crystal	system	theory	remark	result
amorphous In-Ga-Zn oxide (In:Ga:Zn = 2:1:1)	O atom (neighbours Ga at 1.88 Å (which has 4 O), Zn at 1.94 Å (4 O), Zn at 2.03 Å (4 O), Ga at 2.23 Å (5 O)), defect-free, quenched sample 1, 1 eV broadening, energy scale calibrated to ZnO's measured peak	r2SCAN with half a core hole	not checked against measurements; a learned potential made the glass	O K-edge absorption cross section at the 1st of 2 peaks 1.25 Mb; O K-edge XANES peak height (absolute cross section, 2nd of 2 peaks) 1.36 Mb
a-In-Ga-O (cation ratio In:Ga = 3:1)	O atom (neighbours Ga at 1.90 Å (which has 3 O), Ga at 2.14 Å (4 O), In at 2.19 Å (6 O), In at 2.37 Å (6 O); 2.61 Å from the defect) at an O vacancy (charge 0; the missing O was bonded to 1 In and 2 Ga; nearest metals Ga at 1.6 Å, Ga at 1.9 Å, In at 2.0 Å, Ga at 3.2 Å and In at 3.2 Å), broadened by 1 eV, energy scale aligned to the experimental peak of ZnO	r2SCAN with a full core hole	not checked against measurements; a learned potential made the glass	O K-edge absorption cross section at the 1st of 2 peaks 0.87 Mb; O K-edge XANES peak height (absolute cross section, 2nd of 2 peaks) 0.83 Mb
a-In-Zn-O (cation ratio In:Zn = 1:1)	O atom (neighbours In at 2.05 Å (which has 5 O), In at 2.09 Å (5 O), In at 2.18 Å (6 O); 2.54 Å from the defect) at an O vacancy (charge 0; the missing O was bonded to 4 In; nearest metals In at 1.9 Å, In at 2.1 Å, In at 2.2 Å, In at 2.4 Å and Zn at 3.5 Å), broadened by 1 eV, energy scale aligned to the experimental peak of ZnO	r2SCAN with a full core hole	not checked against measurements; a learned potential made the glass; it may ionize in a larger cell	O K-edge absorption cross section at the 1st of 2 peaks 0.93 Mb; O K-edge XANES peak height (absolute cross section, 2nd of 2 peaks) 0.83 Mb
a-In-Zn-O (cation ratio In:Zn = 1:3)	O atom (of a hydroxyl; neighbours Zn at 1.96 Å (which has 4 O), Zn at 2.10 Å (5 O), Zn at 2.13 Å (4 O); H at 0.981 Å; 0.98 Å from the defect) at interstitial H (charge +1; as a hydroxyl; nearest metals Zn at 2.5 Å, Zn at 2.5 Å, Zn at 2.6 Å, Zn at 2.6 Å and Zn at 2.6 Å), broadened by 1 eV, energy scale aligned to the experimental peak of ZnO	r2SCAN with half a core hole	not checked against measurements; a learned potential made the glass; includes a lasting rearrangement of the glass	O K-edge absorption cross section at the 1st of 2 peaks 0.97 Mb; O K-edge XANES peak height (absolute cross section, 2nd of 2 peaks) 1.28 Mb
InGaZnO₄ in a low-density amorphous state at 5.24 g/cm³	O atom (of a hydroxyl; neighbours Ga at 1.88 Å (which has 4 O), In at 2.15 Å (5 O); H at 0.966 Å; 0.97 Å from the defect) at interstitial H (charge +1; as a hydroxyl; nearest metals Ga at 2.4 Å, In at 2.6 Å, Zn at 3.2 Å, Zn at 3.4 Å and Ga at 3.8 Å), broadened by 1 eV, energy scale aligned to the experimental peak of ZnO	LAK with a full core hole on r2SCAN geometries	not checked against measurements; a learned potential made the glass; the structure isn't a minimum in HSE06	O K-edge absorption cross section at the 1st of 4 peaks 1.19 Mb; O K-edge XANES peak height (absolute cross section, 2nd of 4 peaks) 1.05 Mb; O K-edge XANES intensity at the top of peak 3 of 4 (as a cross section) 0.66 Mb; oxygen K-edge X-ray absorption cross section at peak 4 of 4 0.54 Mb
In-Ga-Zn oxide (amorphous, 5:1:6 metal atomic ratio)	O atom (neighbours Zn at 2.01 Å (which has 4 O), Zn at 2.04 Å (4 O), In at 2.09 Å (5 O), In at 2.12 Å (6 O)), undefected host, quenched structure no. 4, broadening width 1 eV, energies corrected to reproduce the experimental peak in ZnO	r2SCAN with a full core hole	not checked against measurements; a learned potential made the glass	O K-edge absorption cross section at the 1st of 3 peaks 0.95 Mb; O K-edge XANES peak height (absolute cross section, 2nd of 3 peaks) 0.71 Mb; O K-edge XANES intensity at the top of peak 3 of 3 (as a cross section) 0.45 Mb
In-Ga-Zn oxide (amorphous, 10:1:1 metal atomic ratio)	O atom (neighbours Ga at 1.88 Å (which has 4 O), In at 2.09 Å (5 O), In at 2.18 Å (5 O), In at 2.58 Å (6 O); 2.48 Å from the defect) at an O vacancy (charge +2; the missing O was bonded to 3 In; nearest metals In at 2.3 Å, In at 2.3 Å, In at 2.5 Å, In at 3.1 Å and In at 3.2 Å), broadened by 1 eV, energy scale aligned to the experimental peak of ZnO	LAK with a full core hole on r2SCAN geometries	not checked against measurements; a learned potential made the glass	O K-edge absorption cross section at the 1st of 3 peaks 0.85 Mb; O K-edge XANES peak height (absolute cross section, 2nd of 3 peaks) 0.82 Mb; O K-edge XANES intensity at the top of peak 3 of 3 (as a cross section) 0.37 Mb
amorphous In-Ga oxide (In:Ga = 1:1)	O atom (of a hydroxyl; neighbours In at 2.17 Å (which has 5 O), In at 2.34 Å (6 O), In at 2.59 Å (7 O); H at 0.980 Å; 0.98 Å from the defect) at interstitial H (charge +1; as a hydroxyl; nearest metals In at 2.7 Å, In at 2.7 Å, In at 2.9 Å, Ga at 2.9 Å and In at 3.0 Å), 1 eV broadening, energy scale calibrated to ZnO's measured peak	LAK with a full core hole on r2SCAN geometries	not checked against measurements; a learned potential made the glass	O K-edge absorption cross section at the 1st of 2 peaks 1.41 Mb; O K-edge XANES peak height (absolute cross section, 2nd of 2 peaks) 1.10 Mb
In-Ga-Zn oxide (amorphous, 1:3:6 metal atomic ratio)	O atom (of a hydroxyl; neighbours Zn at 1.97 Å (which has 4 O), In at 2.14 Å (5 O); H at 0.970 Å; 0.97 Å from the defect) at interstitial H (charge +1; as a hydroxyl; nearest metals Zn at 2.5 Å, Zn at 2.5 Å, In at 2.7 Å, Ga at 2.9 Å and Zn at 3.0 Å), broadened by 1 eV, energy scale aligned to the experimental peak of ZnO	r2SCAN with a full core hole	not checked against measurements; a learned potential made the glass; the structure isn't a minimum in HSE06	O K-edge absorption cross section at the 1st of 2 peaks 1.21 Mb; O K-edge XANES peak height (absolute cross section, 2nd of 2 peaks) 0.84 Mb
In-Ga-Zn oxide (amorphous, 3:1:1 metal atomic ratio)	O atom (neighbours Ga at 1.88 Å (which has 4 O), In at 2.17 Å (6 O), In at 2.24 Å (6 O), In at 2.38 Å (5 O)), undefected host, quenched structure no. 1, broadening width 1 eV, energies corrected to reproduce the experimental peak in ZnO	LAK with a full core hole on r2SCAN geometries	not checked against measurements; a learned potential made the glass	O K-edge absorption cross section at the 1st of 3 peaks 1.48 Mb; O K-edge XANES peak height (absolute cross section, 2nd of 3 peaks) 0.64 Mb; O K-edge XANES intensity at the top of peak 3 of 3 (as a cross section) 0.59 Mb
amorphous In-Ga-Zn oxide (In:Ga:Zn = 1:1:2)	O atom (neighbours Ga at 1.89 Å (which has 4 O), Zn at 1.97 Å (5 O), Zn at 2.06 Å (4 O), In at 2.63 Å (6 O); 2.02 Å from the defect) at an O vacancy (charge +2; the missing O was bonded to 2 In and 2 Zn; nearest metals Zn at 2.0 Å, In at 2.4 Å, In at 2.4 Å, Zn at 3.0 Å and Ga at 3.4 Å), 1 eV broadening, energy scale calibrated to ZnO's measured peak	r2SCAN with half a core hole	not checked against measurements; a learned potential made the glass; includes a lasting rearrangement of the glass	σ_abs at the only O K-edge peak 1.15 Mb
In-Ga-Zn oxide (amorphous, 2:1:2 metal atomic ratio)	O atom (neighbours Zn at 1.90 Å (which has 5 O), Zn at 1.92 Å (4 O), In at 2.06 Å (5 O)), undefected host, quenched structure no. 4, broadening width 1 eV, energies corrected to reproduce the experimental peak in ZnO	r2SCAN with a full core hole	not checked against measurements; a learned potential made the glass	O K-edge absorption cross section at the 1st of 3 peaks 0.86 Mb; O K-edge XANES peak height (absolute cross section, 2nd of 3 peaks) 1.13 Mb; O K-edge XANES intensity at the top of peak 3 of 3 (as a cross section) 0.41 Mb